DFT results

Crystal & Case & Functional & Remark & Result \\
\hline
dissociation of adsorbed SiH$_2$F into SiH$_2$* and F* on Si-terminated C54 TiSi$_2$(111) & - & harmonic transition-state theory on optB88-vdW//rev-vdW-DF2 & the same calculation in rev-vdW-DF2 missed its lab check on barriers & log10 of the forward rate constant in s⁻¹ (200 °C) 9.7; log10 of the forward rate constant in s⁻¹ (300 °C) 10.3; log10 of the forward rate constant in s⁻¹ (400 °C) 10.7; log10 of the backward rate constant in s⁻¹ (300 °C, per site at unit coverages) 10.3 \\
reaction Sc(CH3CH(CH2)CH3)Cp2* → ScCp2* + CH3CH(CH2)CH3* on Al/Sc-terminated Al3Sc(111) & - & harmonic transition-state theory on r2SCAN+rVV10//rev-vdW-DF2 & the same calculation in rev-vdW-DF2 missed its lab check on barriers; a pose with a barely broken bond is lower & log10 of the forward rate constant in s⁻¹ (200 °C) 10.9; log10 of the forward rate constant in s⁻¹ (300 °C) 11.4; log10 of the forward rate constant in s⁻¹ (400 °C) 11.7 \\
reaction Ru(cod)(CO)2* → Ru(cod)(CO)* + CO* on Ru(0001) & cod: 1,5-cyclooctadiene & harmonic transition-state theory on rev-vdW-DF2 & this method missed its lab check on barriers & log10 of the forward rate constant in s⁻¹ (200 °C) 9.0; log10 of the forward rate constant in s⁻¹ (300 °C) 9.9; log10 of the forward rate constant in s⁻¹ (400 °C) 10.6; log10 of the backward rate constant in s⁻¹ (300 °C, per site at unit coverages) 7.9 \\
1,3-CHD* → cyclo[CH$_2$CHCHCHCHCH]* + H* on the Ir(111) surface & chd: 1,3-cyclohexadiene & harmonic transition-state theory on optB88-vdW//rev-vdW-DF2 & the same calculation in rev-vdW-DF2 missed its lab check on barriers & log10 of the forward rate constant in s⁻¹ (200 °C) 8.2; log10 of the forward rate constant in s⁻¹ (300 °C) 9.0; log10 of the forward rate constant in s⁻¹ (400 °C) 9.6; log10 of the backward rate constant in s⁻¹ (300 °C, per site at unit coverages) 4.3; log10 of the reaction probability per collision from the gas (300 °C) 0.0 \\
RhCl(CO) dissociation into RhCl and CO on the Si-terminated (011) surface of MnP-type RhSi (lattice axes b < a < c) & - & harmonic transition-state theory on RPBE//rev-vdW-DF2 & the barrier may be far too high, as the path may not begin at the reactant's lowest pose & log10 of the forward rate constant in s⁻¹ (200 °C) 4.0; log10 of the forward rate constant in s⁻¹ (300 °C) 5.5; log10 of the forward rate constant in s⁻¹ (400 °C) 6.6; log10 of the backward rate constant in s⁻¹ (300 °C, per site at unit coverages) 11.5 \\
CH$_2$NH$_2$* dissociation to CH$_2$* + NH$_2$* on Al$_3$Ti(110)-Al & - & harmonic transition-state theory on optB88-vdW//rev-vdW-DF2 & the same calculation in rev-vdW-DF2 missed its lab check on barriers & log10 of the forward rate constant in s⁻¹ (200 °C) 1.7; log10 of the forward rate constant in s⁻¹ (300 °C) 3.8; log10 of the forward rate constant in s⁻¹ (400 °C) 5.3; log10 of the backward rate constant in s⁻¹ (300 °C, per site at unit coverages) -4.7 \\
SiHN(C(CH$_3$)(NCH$_3$))(CH$_3$)* → Me-amd* + SiH* on the Rh(111) surface & Me-amd: N,N'-dimethylacetamidinate & harmonic transition-state theory on r2SCAN+rVV10//rev-vdW-DF2 & the same calculation in rev-vdW-DF2 missed its lab check on barriers; the slab's lower magnetic state isn't used & log10 of the forward rate constant in s⁻¹ (200 °C) 10.4; log10 of the forward rate constant in s⁻¹ (300 °C) 10.9; log10 of the forward rate constant in s⁻¹ (400 °C) 11.2; log10 of the backward rate constant in s⁻¹ (300 °C, per site at unit coverages) 8.7 \\
the reaction C2H4* → 2 CH2* on N-terminated ε-TaN(10-11) & - & harmonic transition-state theory on rev-vdW-DF2 & this method missed its lab check on barriers & log10 of the forward rate constant in s⁻¹ (200 °C) -3.0; log10 of the forward rate constant in s⁻¹ (300 °C) -0.2; log10 of the forward rate constant in s⁻¹ (400 °C) 1.8; log10 of the backward rate constant in s⁻¹ (300 °C, per site at unit coverages) -3.8; log10 of the reaction probability per collision from the gas (300 °C) 0.0 \\
the reaction C2H5* → CH3* + CH2* on Si-terminated ZrSi2(021) (axes c < a < b) & - & harmonic transition-state theory on RPBE//rev-vdW-DF2 & - & log10 of the forward rate constant in s⁻¹ (200 °C) -10.7; log10 of the forward rate constant in s⁻¹ (300 °C) -6.5; log10 of the forward rate constant in s⁻¹ (400 °C) -3.5; log10 of the backward rate constant in s⁻¹ (300 °C, per site at unit coverages) -7.5 \\
the reaction CH3CH* → CH2CH* + H* on Si-terminated NbSi2(10-12) & - & harmonic transition-state theory on optB88-vdW//rev-vdW-DF2 & the same calculation in rev-vdW-DF2 missed its lab check on barriers & log10 of the forward rate constant in s⁻¹ (200 °C) 6.9; log10 of the forward rate constant in s⁻¹ (300 °C) 7.9; log10 of the forward rate constant in s⁻¹ (400 °C) 8.6; log10 of the backward rate constant in s⁻¹ (300 °C, per site at unit coverages) 7.4 \\
surface dissociation step CH$_3$CHCH$_2$* + * → CH$_3$CHCH* + H* on Co/Si-terminated CoSi$_2$(110) & - & harmonic transition-state theory on rev-vdW-DF2 & this method missed its lab check on barriers; the barrier may be too low, as DFT didn't follow the whole path & log10 of the forward rate constant in s⁻¹ (200 °C) 3.5; log10 of the forward rate constant in s⁻¹ (300 °C) 5.2; log10 of the forward rate constant in s⁻¹ (400 °C) 6.3; log10 of the backward rate constant in s⁻¹ (300 °C, per site at unit coverages) 5.7; log10 of the reaction probability per collision from the gas (300 °C) -1.3 \\
reaction CH$_3$CH$_2$CH$_2$* → CH$_3$CH$_2$CH* + H* on Ru/Si-terminated CsCl-type RuSi(110) & - & harmonic transition-state theory on RPBE//rev-vdW-DF2 & - & log10 of the forward rate constant in s⁻¹ (200 °C) 4.9; log10 of the forward rate constant in s⁻¹ (300 °C) 6.3; log10 of the forward rate constant in s⁻¹ (400 °C) 7.2; log10 of the backward rate constant in s⁻¹ (300 °C, per site at unit coverages) 9.6 \\